Computed values

Crystal	Space group	Case	Method	Computed direct band gap [eV]	measured
Sc2S3 (scandium(III) sulfide)	Fddd	(010) surface, thickness t = 5.1 Å	hybrid DFT (HSE06)	2.740	bulk Sc2S3 (Fddd): band gap = 2.78 eV
corundum-type indium oxide(11-20)	R-3c	thickness t = 5.5 Å	HISS	3.017	bulk In2O3 (bixbyite, Ia-3): optical gap = 3.71 eV
K2PtAs2	Cmcm	-	hybrid DFT (HSE06)	1.031	-
SbSe2	C2/m	-	HSE06+D3	1.426	-